Simulation summary

crystal & symmetry & theory & result \\
\hline
Mg2VI6 & P-31m & r2SCAN+U+rVV10 shifted to the HSE06 gap & long-wavelength index of refraction 2.05; high-frequency dielectric constant ε_∞ 4.20; refractive index at a wavelength of 589 nm 2.11; static electronic birefringence 0.045; birefringence value (Δn) at λ = 589 nm 0.053; Abbe's number 26 \\
Hf1 Mg2 Sc2 & I4/mmm & DFT-r2SCAN & Sc 3d PDOS at E_F (states/eV/Sc atom) 1.01; Hf 5d PDOS at E_F (states/eV/Hf atom) 0.84 \\